Computed values

| formula | space group | case | theory | remark | result |
|---|---|---|---|---|---|
| interstitial-mechanism diffusion of N along the Σ3 (112)/[1-10] symmetric tilt grain boundary of RuAl (CsCl type) | - | - | RPBE | not checked against measurements | segregation energy relative to the same defect in bulk RuAl (negative = favourable) -0.96 eV |
| interstitial H in amorphous In-Si oxide (In:Si = 14:1) | - | 152-atom sample no. 1 | HSE06 | a learned potential made the glass; the activation energy is too high, to judge by measurements on In-Ga-Zn oxides | macroscopic migration barrier, highest saddle on the easiest long-range path minus deepest-site energy, q = +1 1.28 eV |
| β-Si3N4(0001) surface with 6.0 OH and 6.0 NH groups per nm² | - | etch step (*N)2(*NH)SiF + HF(g) + NH3(g) → (*N)2SiF2···*NH2 + NH3(g) (HF adding across the Si-N back bond (to *NH), with NH3 as the proton's relay), lateral cell area of 1.50 nm² | HSE06-D3(BJ)//r2SCAN+rVV10 | r2SCAN+rVV10 missed its lab check on barriers; a lower path may exist; the surface is metastable, as it has a lower form | intrinsic barrier from the adsorbed state 1.69 eV; transition-state energy relative to the separated reactants 0.33 eV; Ea,rev (from the adsorbed products) 0.86 eV; max_(i<j) (Ej − Ei) along the reaction path, including desorption 1.70 eV |
| non-crystalline In–Ga–Zn oxide with [In]:[Ga]:[Zn] = 2:3:1 | - | O atom (bonded to 1 In and 2 Ga; 3.14 Å from the defect) at interstitial H (charge -1; as H on metal; nearest metals In at 1.9 Å, In at 2.0 Å, Ga at 3.0 Å, Ga at 3.2 Å and In at 3.4 Å) | r2SCAN | not checked against measurements; a learned potential made the glass; the structure isn't a minimum in HSE06; usually not the lowest form at this charge; without the cell's charged background, about 0.2 eV higher per unit of positive charge; with the core hole its sign may differ | initial-state O 1s core-level binding energy shift relative to the O average in the defect-free film 0.23 eV; O 1s binding energy shift without final-state effects, relative to the same atom in the absence of the defect 0.06 eV |
| S on Si's site near the interface of SiO2 on Si(001) (model 3) | - | in the silicon, 3.7 Å away from interface 1 | r2SCAN | one site in one model; shallow levels aren't counted | most stable defect charge state with the Fermi energy at the top of the silicon valence band 1 e; equilibrium charge state at EF = EC in Si 0.00 e |
| amorphous gallium zinc oxide with an atomic Ga:Zn ratio of 5:1 | - | 12 O atoms (those within 4 Å of the defect) at an O vacancy (charge +2; the missing O was bonded to 3 Ga; nearest metals Ga at 1.7 Å, Ga at 2.4 Å, Ga at 2.7 Å, Ga at 2.9 Å and Ga at 3.2 Å) | r2SCAN | not checked against measurements; a learned potential made the glass; without the cell's charged background, about 0.2 eV higher per unit of positive charge | average initial-state O 1s BE shift vs. the same atoms in the defect-free cell 0.32 eV |
| short-circuited metal-ferroelectric-metal capacitor with (001)-oriented Pca21 Hf0.5Zr0.5O2 and RuAl(110) electrodes | - | 8 cation planes thick, ordered alloy, CsCl-type RuAl strained to fit the film, abrupt single-domain model, polarization counted from cubic fluorite, with 1/2 O added and 1/2 H added for each outermost cation at its top interface, polarized toward the top interface, at the interface that the polarization points away from | r2SCAN+rVV10 | not checked against measurements | areal number density of film Zr to electrode Al contacts 2.5 per nm²; min. contact length (film Zr to electrode Al) 2.95 angstrom; mean contact distance between the film's zirconium and the electrode's aluminum atoms 2.98 angstrom; areal number density of film Hf to electrode Al contacts 5.0 per nm²; min. contact length (film Hf to electrode Al) 3.08 angstrom; mean contact distance between the film's hafnium and the electrode's aluminum atoms 3.24 angstrom |
| hexagonal La2O3 | P-3m1 | Y on La's site next to a vacancy of O, charge -1, spin 1/2, on the O site with 6 La at a mean 2.73 Å, about C1 symmetry, nucleus: La with 7 O at 2.37 to 2.91 Å, 3.73 Å from the atom with the most spin | r2SCAN on HSE06 geometries | this charge is never the stable one; the defect's images may have set the spin's place | spin-up minus spin-down electron count in the atom's Voronoi cell 0.077 electrons |
| gaseous Nb(CF3)Cl4 | - | name: tetrachloro(trifluoromethyl)niobium | ωB97M-V without VV10//ωB97X-D3(BJ) | not checked against measurements | rotationally averaged electronic polarisability in the static limit 17.8 Å^3 |
| tetragonal Pt2Si (diplatinum silicide) | I4/mmm | free-standing (112) slab, 1.43 nm thick,, 7-layer slab at 300 K, current in the [11-1] direction | RPBE on rescaled r2SCAN geometries | not checked against measurements | ballistic Landauer conductance per unit width at μ − EF = -0.2 eV 10.5 G₀/nm; ballistic Landauer conductance per unit width at μ − EF = -0.1 eV 10.1 G₀/nm; ballistic Landauer conductance per unit width at μ − EF = +0.1 eV 12.3 G₀/nm; ballistic Landauer conductance per unit width at μ − EF = +0.2 eV 13.1 G₀/nm |
| beryllium at the [1-10] tilt Σ3 (112) symmetric coincidence-site-lattice grain boundary in BCC Mo | - | segregation site: most compressed Mo, boundary area per solute atom = 0.73 nm² | r2SCAN | this method missed its lab check | E_seg relative to a substitutional site in bulk Mo (negative if bound) 0.12 eV |
| amorphous Ga-Zn oxide (Ga:Zn = 1:5) | - | O atom (of a hydroxyl; neighbours Zn at 2.01 Å (which has 4 O), Zn at 2.04 Å (4 O), Zn at 2.24 Å (5 O); H at 0.987 Å; 0.99 Å from the defect) at interstitial H (charge -1; as a hydroxyl; nearest metals Zn at 2.3 Å, Zn at 2.3 Å, Ga at 2.4 Å, Zn at 2.4 Å and Zn at 2.6 Å) | HSE06 ΔSCF on r2SCAN geometries | a learned potential made the glass; it may ionize in a larger cell; metals trap two of the electrons, and in HSE06 such forms are almost never as stable as charge +1; without the cell's charged background, about 0.2 eV higher per unit of positive charge | O 1s chemical shift in binding energy, referenced to the average of all O sites in the defect-free film 0.92 eV |
| perovskite-type SrTiO3 in which barium replaces 2 of the strontium atoms and hafnium replaces 2 of the titanium atoms in 8 formula units | - | single SQS, fully relaxed, space group Cc, pseudocubic a ≤ b ≤ c | PBEsol on r2SCAN+rVV10 geometries | not checked against measurements | mean Ba Born charge Z* parallel to a 2.71 e; avg. Ba Born effective charge (BEC, bb component) 2.71 e; average c-axis Born charge of barium 2.76 e; mean Sr Born charge Z* parallel to a 2.57 e; avg. Sr Born effective charge (BEC, bb component) 2.57 e; average c-axis Born charge of strontium 2.56 e |
| h-BN | P63/mmc | Al on B's site next to C on B's site, at the measured lattice, charge 0, spin 1/2, about C1 symmetry, nucleus: B with 3 N at 1.42 to 1.48 Å, 2.49 Å from the atom with the most spin | PBEsol on HSE06 geometries | - | isotropic ¹¹B hyperfine coupling constant 5.06 MHz; dipolar hyperfine coupling T of ¹¹B (A∥ = a_iso + 2T) 3.72 MHz; CQ(¹¹B) 3.05 MHz; spin-up minus spin-down electron count in the atom's Voronoi cell 0.058 electrons |
| reaction SiH3CH3* → CH3* + SiH3* on Si-terminated NiSi2(111) precovered with 5.2 CH2CHCH2 per nm² | - | simulation cell of 1.15 nm² in the surface plane | optB88-vdW//rev-vdW-DF2 | the same calculation in rev-vdW-DF2 missed its lab check on clean surfaces' barriers; the layer has a lower arrangement that the search missed; the barrier may be too high, as the path starts above the reactants' lowest state; the layer rearranges into a higher form than its reference, and a lower one may exist; the search may have missed a lower arrangement of the layer | transition-state level on the energy profile, with the gas-phase reactant as zero 3.11 eV |
| 3C-silicon carbide | F-43m | Cu atom occupying a Si lattice site (Cu_Si), net charge: -1, number of unpaired electrons: 2 | PBEsol (partly with r2SCAN force constants) + T-matrix | not checked against measurements; the defect's scattering is probably a little low; a charged defect's resonance can depend on the cell's size; leaves out scattering by the defect's spin or reorientation; rough, as its electronic state depends on the k-points; sensitive to a small gap between the defect's levels | minimum resonant phonon-scattering frequency, sharp or broad, from the phase shifts δ(ω) 2.7 THz |
| hexagonal Ti3Al (trititanium aluminide) | P6_3/mmc | random distribution of aluminum vacancies, concentration 25% on the aluminum sublattice, 6.2 per 100 sites overall | PBEsol | the lattice partly rebuilt itself on relaxing; a cell changed shape, which a film might not allow; not fully relaxed | typical nearest-neighbor distance d(Al–Al) 3.93 angstrom; typical separation of Al from its nearest Ti neighbour 2.76 angstrom; typical nearest-neighbor distance d(Ti–Ti) 2.75 angstrom |
| reaction of GeCl(OCH3)3 with CH3OH to form Ge(OCH3)4 and HCl in the gas phase | - | - | PBE0-D3(BJ)//ωB97X-D3(BJ) | - | molar reaction enthalpy ΔrH at T = 298 K 37.4 kJ mol⁻¹ |
| hexagonal TaSi2 (tantalum disilicide) | P6_222 | V impurity, chemical potentials bounded by the elemental phases or spontaneous vacancy formation, competing compounds not considered | RPBE on r2SCAN geometries | not checked against measurements | activation energy for interstitial diffusion at equilibrium under Ta-rich conditions, referenced to the most stable site 4.75 eV; activation energy for interstitial diffusion at equilibrium under Si-rich conditions, referenced to the most stable site 6.08 eV |
| Ga2O3 in non-crystalline form | - | reaction Ga-O + HCl → Ga-Cl + H-O of one molecule with one Ga-O bond, one bond chosen as representative, 1.85 Å long, coordination 4 O at the attacked Ga and 3 Ga at the leaving O, angles to the bond at that O 113° and 130° | r2SCAN+rVV10 | this method missed its lab check on reaction energies; a learned potential made the glass; other bonds change too; the search is unsure in glasses with a metal; the molecule falls apart with no barrier; the attacked bond doesn't fully break; includes a lasting rearrangement of the glass | change in Gibbs free energy on reaction at 1 bar per gaseous species and 25 °C 0.90 eV; change in Gibbs free energy on reaction at 1 bar per gaseous species and 400 °C 1.51 eV; change in Gibbs free energy on reaction at 1 bar per gaseous species and 900 °C 2.32 eV |
| clean (2×2)-reconstructed InN(0001) with indium adatoms | - | reaction Si2H6(g) → SiH3* + SiH3* (dissociative adsorption; SiH3 goes to the In adatom and SiH3 to the In rest atom) at an adatom and the nearest rest atom (bare In and bare In), 1.30 nm² slab cell | rev-vdW-DF2//r2SCAN+rVV10 | not checked against measurements; its electronic state is in doubt; the surface has already gained unpaired spins | adsorption energy before reaction, E(adsorbed) − E(separated) -0.49 eV |
| amorphous ZrO2 between TiN(001) electrodes with 5.2 more O per nm² | - | Ti atom (bonded to 5 N at 2.06 to 2.15 Å and 1 O at 2.15 Å; bonded to the added O; 2.2 Å into the electrode from the electrode's outer plane) at interstitial O (2.3 Å into the electrode from the electrode's outer plane) in a stack | r2SCAN ΔSCF | atoms' shifts narrowly missed their lab check; one small model of the interface; includes a wider rearrangement of the stack; atoms move off their sites | Ti 2p BE shift vs. the same atom without the defect 0.06 eV |
| α-cristobalite SiO2(101) surface with 4.9 single silanol groups per nm² | - | band of the antisymmetric Ru-C stretch of CH bonded to two C and Ru (one mode per cell) at the reacting site before the step O-Ru(EtCp)* + N2H4 → O-Ru(NHNH2)* + EtCpH (earlier: Ru(EtCp)(dmpd) binds at O-H and loses dmpd as Hdmpd; dmpd = 2,4-dimethylpentadienyl), lateral cell size 1.6 nm² | r2SCAN+rVV10 | less sure, as it couples to atoms that were held | band composition (share of the assigned motion) 42 % |
| a bilayer of GaSe-type GaInSe2 (Se-Ga-In-Se from the bottom) on GaSe-type GaInSe2 (Se-In-Ga-Se from the bottom) in AbbA BaaB stacking | - | sites lettered from the bottom, anions in capitals | HSE06 on r2SCAN+rVV10 geometries | not checked against measurements | energy of the top of the valence band measured from the vacuum level on the upper side, at 0.14 of the distance from Γ to K -6.230 eV; contribution of layer 1 from the bottom to the valence band maximum 50 %; contribution of layer 2 from the bottom to the valence band maximum 50 %; zone-center conduction-band minimum (CBM) measured from the upper-surface vacuum level -4.304 eV; proportion of the conduction-band-edge state localised in layer 1 from the bottom 50 %; proportion of the conduction-band-edge state localised in layer 2 from the bottom 50 % |
| oxygen vacancy (V_O) in amorphous indium tin oxide with In:Sn = 1:1 | - | site average, EF at the conduction-band edge, referenced to ½O2 | HSE06 | a learned potential made the glass; not checked against measurements; some of its traps are shallow in r2SCAN, and may ionise in a larger cell | formation energy in charge state 0 2.98 eV |
| wurtzite ZnO with 8.33% of the anions replaced by S | - | single-domain configuration, supercell of Zn48O44S4, σij = 0 for all components | r2SCAN | not checked against measurements | e33 1.19 C/m²; e31 -0.59 C/m²; e15 -0.47 C/m²; e31,eff of a substrate-clamped thin film -1.16 C/m² |
| am-InGaZnO4 | - | O atom (bonded to 2 Ga and 3 Zn; to 2 Ga and 2 Zn without the defect; 3.16 Å from the defect) at an O vacancy with one H 2.7 Å away (charge -1; as H on metal; the missing O was bonded to 1 In and 3 Zn; the metals nearest to the vacant site are In at 1.4 Å, Zn at 2.2 Å, Zn at 2.4 Å, Zn at 3.0 Å and In at 3.2 Å) | LAK on r2SCAN geometries | such values missed their lab check; a learned potential made the glass; metals trap two of the electrons, and in HSE06 such forms are almost never as stable as charge +1; includes a lasting rearrangement of the glass | C_Q(¹⁷O) -1.99 MHz |
| bare amorphous Al2O3 | - | one impact of a neutral 25 eV Ar atom, θin = 0°, aimed 0.1 Å from the topmost atom, here O, along a line 0.10 Å from O in the top level and 1.49 Å from Al 0.5 Å below the top level, surface at 0 K | r2SCAN molecular dynamics | one trajectory, not a mean; a learned potential made the glass | largest depth attained by Ar along the inward normal from the uppermost host atom (negative above it) 0.07 angstrom; nearest approach of the impinging particle to any aluminum atom 2.00 angstrom; nearest approach of the impinging particle to any oxygen atom 1.62 angstrom |
| C-type yttrium oxide | - | O-O pair (O_i–O_i), charge -1, spin 1/2, about C1 symmetry, nucleus: O with 1 O at 2.22 Å and 4 Y at 2.26 to 2.36 Å, 2.22 Å from the atom with the most spin | HSE06 | this charge is never the stable one | p-orbital spin population in the atom's PAW sphere 0.320 electrons |
| HF_ads → F_ads + H_ads on Ni2Al3(10-11), Al-terminated | - | - | r2SCAN+rVV10//rev-vdW-DF2 | not checked against measurements | reaction energy at infinite separation of the adsorbed species -2.26 eV |
| non-crystalline In–Ga–Zn oxide with [In]:[Ga]:[Zn] = 1:4:1 | - | O atom (neighbours Ga at 1.81 Å (which has 4 O), Ga at 1.86 Å (5 O), In at 2.38 Å (6 O)), quenched, defect-free, sample ID 8, 1 eV broadening applied, energy calibrant: measured ZnO peak | r2SCAN with a full core hole | such values missed their lab check; a learned potential made the glass | leading-edge position of the O K-edge XAS at σ_abs = 0.25 Mb 532.29 eV; spectral centroid Ec of the oxygen K-edge absorption in the range 528 to 548 eV 538.52 eV; O K-edge absorption peak energy (single peak) 533.8 eV |
| bare MnO(100) | - | reaction Mn* + SiCl4(g) → [1 Si in Mn's place, with 2 Cl adsorbed]* + MnCl2(g) at a top Mn atom (originally bonded to 5 O), 1.35 nm² cell | ωB97M-V//r2SCAN+rVV10 | not checked against measurements | reaction energy for the conversion step -1.56 eV |